Computed values

| crystal | symmetry | functional | remark | result |
|---|---|---|---|---|
| CrTi7(CO3)16 | P-1 | r²SCAN | the magnetic order is undecided | magnetization M 0.03 μB/atom |
| HfFe4Al8 | I4/mmm, No. 139 | r²SCAN | - | formation energy per atom -0.35 eV atom⁻¹ |